DFT results

r2SCAN predicts that Au2 Ni1 Sr6 [R-3] has a distance between the nearest strontium and nickel atoms of 3.00 Å and a distance between the nearest strontium and gold atoms of 3.10 Å.
r2SCAN+rVV10 predicts that Al4 Ba7 Bi9 [Pmmn] has a distance between the nearest aluminum and bismuth atoms of 2.68 Å and a distance between the nearest barium and bismuth atoms of 3.37 Å.
r2SCAN predicts that Ca1 Mg1 P2 Pt2 [Pmc2_1] has a distance between the nearest platinum and phosphorus atoms of 2.29 Å, a distance between the nearest magnesium and phosphorus atoms of 2.87 Å and a distance between the nearest calcium and phosphorus atoms of 2.91 Å.
r2SCAN+rVV10 gives cesium tetrabromocuprate(II) (Cs2CuBr4) [P4/mmm] a distance between the nearest copper and bromine atoms of 2.43 Å and a distance between the nearest cesium and bromine atoms of 3.65 Å.
r2SCAN gives Mg4In2Bi [I-42d] a distance between the nearest magnesium and indium atoms of 3.00 Å and a distance between the nearest magnesium and bismuth atoms of 3.04 Å.
r2SCAN+U+rVV10 gives Cl8 K1 Sr2 Ti1 [P2/m] a distance between the nearest titanium and chlorine atoms of 2.42 Å, a distance between the nearest strontium and chlorine atoms of 2.82 Å and a distance between the nearest potassium and chlorine atoms of 2.91 Å.
r2SCAN gives MgAu8Zn2 [C2/m] a distance between the nearest gold and zinc atoms of 2.67 Å and a distance between the nearest magnesium and gold atoms of 2.79 Å.
r2SCAN+rVV10 gives O12 Se2 Tl1 V3 [P6_3] a distance between the nearest vanadium and oxygen atoms of 1.65 Å, a distance between the nearest selenium and oxygen atoms of 1.71 Å and a distance between the nearest thallium and oxygen atoms of 2.87 Å.
r2SCAN+U predicts that ZnCoTe3O8 [C2] has a distance between the nearest tellurium and oxygen atoms of 1.88 Å, a distance between the nearest zinc and oxygen atoms of 2.01 Å and a distance between the nearest cobalt and oxygen atoms of 2.02 Å.
r2SCAN predicts that Ge3 Ni1 Sc3 [C2/m] has a distance between the nearest nickel and germanium atoms of 2.33 Å, a distance between nearest germanium atoms of 2.59 Å and a distance between the nearest scandium and germanium atoms of 2.72 Å.
r2SCAN predicts that Ag7 Al4 Zn1 [C2/m] has a distance between the nearest silver and zinc atoms of 2.72 Å and a distance between the nearest silver and aluminum atoms of 2.74 Å.
r2SCAN predicts that Cu2 Ga3 Sr1 [P6/mmm] has a distance between the nearest copper and gallium atoms of 2.58 Å and a distance between the nearest strontium and copper atoms of 3.15 Å.
r2SCAN gives Ir1 O8 Pt3 [P6_3mc] a distance between the nearest iridium and oxygen atoms of 2.01 Å and a distance between the nearest platinum and oxygen atoms of 2.01 Å.
r2SCAN+rVV10 predicts that CaLa2InO [P4/mmm] has a distance between the nearest calcium and oxygen atoms of 2.44 Å, a distance between the nearest lanthanum and oxygen atoms of 2.53 Å and a distance between the nearest lanthanum and indium atoms of 3.51 Å.
r2SCAN predicts that Ba2 O6 Pb1 Te1 [C2/m] has a distance between the nearest tellurium and oxygen atoms of 1.94 Å, a distance between the nearest lead and oxygen atoms of 2.45 Å and a distance between the nearest barium and oxygen atoms of 2.71 Å.
r2SCAN+rVV10 gives Bi5 La2 Sn1 [Cmmm] a distance between the nearest lanthanum and bismuth atoms of 3.43 Å, a distance between nearest bismuth atoms of 3.46 Å and a distance between the nearest tin and bismuth atoms of 3.46 Å.
r2SCAN+rVV10 predicts that K2ThBr6 [P21/c] has a distance between the nearest thorium and bromine atoms of 2.83 Å and a distance between the nearest potassium and bromine atoms of 3.28 Å.
r2SCAN gives Ba5 In4 [C2/m] a distance between nearest indium atoms of 2.87 Å and a distance between the nearest barium and indium atoms of 3.49 Å.
r2SCAN+U+rVV10 predicts that Ag1 Br5 Mn1 [P1] has a distance between the nearest manganese and bromine atoms of 2.41 Å and a distance between the nearest silver and bromine atoms of 2.55 Å.
r2SCAN predicts that Cr1 Ir2 V1 [P4/mmm] has a distance between the nearest chromium and iridium atoms of 2.65 Å and a distance between the nearest vanadium and iridium atoms of 2.65 Å.
r2SCAN gives SrAg4Bi [F-43m] a distance between nearest silver atoms of 2.86 Å, a distance between the nearest silver and bismuth atoms of 3.37 Å and a distance between the nearest strontium and silver atoms of 3.37 Å.
r2SCAN predicts that Au2 In3 Sr1 [C2/m] has a distance between the nearest gold and indium atoms of 2.71 Å and a distance between the nearest strontium and gold atoms of 3.37 Å.
r2SCAN+rVV10 gives Ag2 Au1 Br6 Li1 [P1] a distance between the nearest gold and bromine atoms of 2.47 Å, a distance between the nearest lithium and bromine atoms of 2.47 Å and a distance between the nearest silver and bromine atoms of 2.64 Å.
r2SCAN+U gives Cu1 O9 Sr3 Ta2 [C2/m] a distance between the nearest tantalum and oxygen atoms of 1.90 Å, a distance between the nearest copper and oxygen atoms of 1.96 Å and a distance between the nearest strontium and oxygen atoms of 2.58 Å.
r2SCAN+rVV10 gives Eu1 Te4 Y2 [P2/m] a distance between the nearest yttrium and tellurium atoms of 3.03 Å and a distance between the nearest europium and tellurium atoms of 3.19 Å.
r2SCAN gives Cu1 Ge1 Ho1 [P6_3/mmc] a distance between the nearest copper and germanium atoms of 2.41 Å and a distance between the nearest holmium and copper atoms of 3.04 Å.
r2SCAN+U predicts that La3Cu2AmO8 [P4mm] has a distance between the nearest copper and oxygen atoms of 1.99 Å, a distance between the nearest americium and oxygen atoms of 2.33 Å and a distance between the nearest lanthanum and oxygen atoms of 2.36 Å.
r2SCAN+rVV10 gives Br7 In1 Mg2 Rb2 [I4/mmm] a distance between the nearest magnesium and bromine atoms of 2.62 Å, a distance between the nearest rubidium and bromine atoms of 3.38 Å and a distance between the nearest indium and bromine atoms of 3.66 Å.
r2SCAN+rVV10 predicts that Ag1 Au1 Ba1 Si1 Te4 [C2] has a distance between the nearest silicon and tellurium atoms of 2.51 Å, a distance between the nearest gold and tellurium atoms of 2.63 Å, a distance between the nearest silver and tellurium atoms of 2.73 Å and a distance between the nearest barium and tellurium atoms of 3.57 Å.
r2SCAN predicts that Ba1 Na2 O5 Os1 [Immm] has a distance between the nearest osmium and oxygen atoms of 1.90 Å, a distance between the nearest sodium and oxygen atoms of 2.34 Å and a distance between the nearest barium and oxygen atoms of 2.82 Å.
r2SCAN predicts that O5 Sc2 Se1 Sr3 [P4/mmm] has a distance between the nearest scandium and oxygen atoms of 1.97 Å, a distance between the nearest strontium and oxygen atoms of 2.53 Å and a distance between the nearest strontium and selenium atoms of 3.37 Å.
r2SCAN predicts that rubidium hexafluoroniobate (RbNbF6) [R-3] has a distance between the nearest niobium and fluorine atoms of 1.91 Å and a distance between the nearest rubidium and fluorine atoms of 2.95 Å.